Compound  Case  Functional  Remark  Result
monoclinic HfO<sub>2</sub>  substitutional C impurity at the O site adjacent to a substitutional La impurity at the Hf site (C<sub>O</sub>–La<sub>Hf</sub>), on the O site with 4 Hf neighbours at a mean 2.20 Å, net spin 0 μB at charge -1 and 1 μB at charge -2, in a metastable form at charge -2  HSE06  -  ΔQ (-1/-2) 5.68 amu^½ Å; maximum atomic displacement between charge states -1 and -2 0.53 Å
monoclinic Ga<sub>2</sub>O<sub>3</sub>  substitutional S impurity at the O site (S<sub>O</sub>), on the O site with 3 Ga neighbours at a mean 1.91 Å, net spin 1 μB at charge +3 and 0 μB at charge +2  DD-r2SCAN  one charge is never the lowest (negative U)  ΔQ (+3/+2) 3.04 amu^½ Å; maximum atomic displacement between charge states +3 and +2 0.18 Å
alpha-quartz SiO<sub>2</sub>  substitutional Zr impurity at the Si site adjacent to a substitutional Zr impurity at the Si site (Zr<sub>Si</sub>–Zr<sub>Si</sub>), net spin 0 μB at charge 0 and 1 μB at charge -1, in a metastable form at charge -1  HSE06  the same atoms are lower as another defect; the pair isn't bound at some charges  ΔQ (0/-1) 6.68 amu^½ Å; maximum atomic displacement between charge states 0 and -1 0.63 Å
interstitial O in the SiO<sub>2</sub>/Si(110) interface region  1.2 Å into the Si from interface 2, bonded to 2 Si at charge 0, bonded to 2 Si at charge -2  HSE06  one site in one model; one charge is only metastable; its rebonding leaves an atom further out short of a bond; this method missed its lab check; includes rebonding  ΔQ (0/-2) 11.2 amu^½ Å